Computed values

PET-OMat-S (machine-learned potential) predicts that AuHg<sub>2</sub>GaSe<sub>3</sub>S (Cm) (remark: without LO-TO splitting) has a maximum zone-center phonon frequency (no LO-TO splitting) of 286 cm^-1.